Crystal, Symmetry, Case, Method, Remark, Energy per atom referenced to the C2/m-ordered phase with 53% unlike pairs [meV per atom]
S4 Se6 Ti5, Cm, "Cm-ordered, unlike-pair fraction 47%", TM, doubtful: it includes the strain energy of another functional's geometry, -2.735